Calculated properties

When Mo₃SnS₇Te (P3m1) (+0.5% uniaxial strain along [1-100]) is calculated with r2SCAN+D3(BJ), the DOS within ~0.4 eV of E_F is 0.084 states/eV per atom, the E_strained − E_unstrained is 0.273 meV atom⁻¹ and the uniaxial stress σ (positive in tension) is 0.887 GPa.
When SrLaNb₂O₆ (I-42m) is calculated with MACE-MPA-0 (machine-learned potential), the mean atomic volume is 13.4 Å³/atom.
When YV₂Al₄ (I4/mmm) is calculated with DFT (r2SCAN), the DOS within ~0.2 eV of E_F is 0.534 states/eV per atom.
We ran vdW-DF2 on HfVSnS₆ (R3) and found that its formation energy is -1.09 eV/atom.
We ran MACE-MPA-0 (machine-learned potential) on ScBiS₂ (C2/c) (-0.8% uniaxial strain along [010]) and found that its E_strained − E_unstrained is 0.219 meV atom⁻¹ and its uniaxial stress σ (positive in tension) is -0.368 GPa.
When CaZrO3 (R-3) is calculated with PBE0+SOC, the computed minimum vertical band gap is 7.331 eV.
We ran LAK on WRu₂Zn (Fm-3m) (at 5 GPa) and found that its DOS within ~0.2 eV of E_F is 0.100 states/eV per atom.
We ran hybrid DFT (HSE06) on GaAl₃P₂NAs (Pm) and found that its ω_max(Γ) of the simulation cell is 621.4 cm^-1 and its GaAl₃N₃As–GaAl₃P₃As mixing energy (Pm endmembers as reference) is 114.7 meV atom⁻¹.
We ran DFT (LDA) on hcp In (P63/mmc) and found that its (ρλ)_c is 6.032 10⁻¹⁶ Ω m² and its energy relative to the I4/mmm phase is 15.22 meV atom⁻¹.
When A15 V₃Sn (-0.5% biaxial strain in the (001) plane) is calculated with DFT (r2SCAN) (remark: without LO-TO splitting), the top zone-centre optical mode is 267 cm^-1.
When LaLuZrGa2 (I-4m2) (at 8 GPa) is calculated with DFT (r2SCAN), the length of lattice vector a is 4.314 Å, the unit-cell parameter c is 12.15 Å, the density is 8.000 g/cm^3, the mean nearest-neighbour distance is 2.755 Å, the shortest Lu–neighbor distance in the first coordination shell is 2.826 Å and the d_max from Lu to its first coordination shell is 3.050 Å.
When Nb2CoIr (P4/mmm) is calculated with BEEF-vdW, the mean atomic volume is 15.2 Å³/atom.